{"formula": "alpha-cristobalite SiO2 (101) surface carrying 4.9 × 10¹⁴ single silanols/cm²", "case": "band of the Si-O stretch of OH bonded to Si (mixed with the bend of OH bonded to Si; motion of the slab's own bonds; 6 modes per cell) at the reacting site before the step O-H* + HfCp2Me2 → O-Hf(C5H5)2Me* + CH4, supercell cross-section 1.6 nm²", "xc": "rev-vdW-DF2", "average length of the stretching bonds [Å]": 1.644}
{"formula": "(10-10) face of beta-Si3N4 carrying 4.5 NH2 sites and 4.5 NH sites per nm²", "case": "band of the Si-N stretch of NH2 bonded to Si (mixed with the motion of the slab's own bonds; 6 modes per cell) at the reacting site before the step N-H* + HfCl4 → N-HfCl3* + HCl, supercell cross-section 1.3 nm²", "xc": "DFT-PBEsol", "average length of the stretching bonds [Å]": 1.738}
{"formula": "Si(100)-(2×1) with 0.5 ML NH2 and 0.5 ML H (one of each on every dimer, NH2 all on one side of the row)", "case": "band of the Hf-Cl stretch of Cl bonded to Hf (the lower in wavenumber of 2 such; one mode per cell) at the reacting site after the step N-H* + HfCl4 → N-HfCl3* + HCl, supercell cross-section 1.2 nm²", "xc": "rev-vdW-DF2", "remark": "the product may have lower forms", "average length of the stretching bonds [Å]": 2.417}
{"formula": "bare monoclinic HfO2(-111)", "case": "band of the antisymmetric Mo-F stretch of F bonded to Mo (one mode per cell) at the reacting site after the step MoF6 → MoF5* + F*, 1.3 nm² cell", "xc": "DFT-PBEsol", "remark": "other bonds also changed, which the equation doesn't show; the product may have lower forms", "average length of the stretching bonds [Å]": 1.847}
{"formula": "hydroxylated α-Al2O3(0001) (15.3 bridging OH/nm²)", "case": "band of the Hf-O stretch of O bonded to two Al and Hf (mixed with the Al-O stretch of O bonded to two Al and Hf; one mode per cell) at the reacting site before the step O-H* + O-HfCl3* → (O)2HfCl2* + HCl (earlier: HfCl4 binds at O-H and loses Cl as HCl), supercell cross-section 1.4 nm²", "xc": "DFT-PBEsol", "average length of the stretching bonds [Å]": 1.979}
{"formula": "amorphous InGaZnO4 surface with 6.9 OH groups per nm²", "case": "band of the O-H stretch of OH bonded to Ga and In (one mode per cell) at the reacting site after the step O-H* + O-AlCl2* → (O)2AlCl* + HCl (earlier: AlCl3 monomer binds at O-H and loses Cl as HCl), supercell cross-section 1.2 nm²", "xc": "r2SCAN+rVV10", "remark": "one small patch, and a learned potential made the glass; other bonds also changed, which the equation doesn't show; the product may have lower forms", "average length of the stretching bonds [Å]": 0.962, "Cartesian IFC between the bonded atoms in the bond direction [eV/Å²]": 49.7}
{"formula": "bare Rh(111)", "case": "band of the Rh-F stretch of F bonded to Mo and Rh (mixed with the skeletal bend at Mo bonded to five F and three Rh; 2 modes per cell) at the reacting site after the step MoF6 → MoF5* + F*, 1.0 nm² cell", "xc": "rev-vdW-DF2", "remark": "the product may have lower forms", "average length of the stretching bonds [Å]": 2.221}
{"formula": "clean Ru(0001)", "case": "band of the antisymmetric W-C stretch of C bonded to O and W (one mode per cell) at the reacting site after the step W(CO)6 → W(CO)5* + CO*, supercell cross-section 1.0 nm²", "xc": "rev-vdW-DF2", "remark": "the product may have lower forms", "average length of the stretching bonds [Å]": 2.042}